First-principles data

At the GW (G0W0@r2SCAN) level, Mg_Cd (q = 0) in CsMg3CdAs3 (cesium magnesium cadmium arsenide) (space group Pmm2) (periodic cell with 32 atoms) shows a calculated max. energy gap near E_F of 1.717 eV and a calculated E_gap (HOMO-LUMO) of 1.717 eV.
At the DFT-HSE06 level, the (110) surface of Sc5Ru4Au (space group P4/mmm) (4.5 Å film) (remark: doubtful) shows a mean density of states in a window of roughly ±0.2 eV centred on E_F of 0.484 states/eV per atom.
According to r2SCAN+SOC, Na_Ti in ZrTiTe4 (zirconium titanium telluride) (space group P2/m) (1 in every 4 substituted) (remark: doubtful: it includes the strain energy of another functional's geometry) has a substitution energy E_sub of 1.87 eV.
According to DFT-PBEsol, a (11-20)-oriented slab of intermetallic PtAu3 (slab thickness ca. 7 Å, Miller indices {110} in the underlying cubic lattice, Li substitution at the outermost Au positions) has a vacuum work function of 3.42 eV.
At the LDA+U level, CrAuF6 (chromium gold fluoride) (space group R-3) shows a largest single-site spin moment (m_max) of 2.615 μB.
According to r2SCAN+D3(BJ), I_S (next to 1 Mo and 2 Nb) in NbMo2ReS8 (niobium molybdenum rhenium sulfide) (space group Pmm2) (1 in every 16 substituted) has a mean density of states in a window of roughly ±0.4 eV centred on E_F of 0.296 states/eV per atom.
At the r2SCAN+D3(BJ) level, a two-dimensional structure of Mo3S2Se4 (space group Cm) (2-layer stack) shows a hole conductivity effective mass (directional harmonic mean) of 1.203 m₀.
At the DFT (LDA) level, the (010) face of Rb4Hg2O (rubidium mercury oxide) (space group C2/m) (4.2 Å thick film) shows a mean density of states in a window of roughly ±0.2 eV centred on E_F of 0.603 states/eV per atom.
At the MACE-MPA-0 (machine-learned potential) level, Mn substituting for In in TlSe-type InGaTe2 (space group I4/mcm) (1 in 8) (remark: doubtful: the cell's symmetry or starting geometry may have kept it from a lower structure) shows a substitution energy E_sub of 1.50 eV.
At the MACE-MPA-0 (machine-learned potential) level, the (110) face of intermetallic FePt4Pd (space group P4/mmm) (7.7 Å thick film) shows a surface energy σ of 2.03 J/m².
At the DFT-PBEsol level, MnFe2Pt2Ni (space group P4/mmm) (remark: not the ground state) shows a ΔH_f of -0.13 eV/atom.
At the HSEsol level, In8P5Sb3 (space group P1) shows a calculated E_gap (HOMO-LUMO) of 0.000 eV.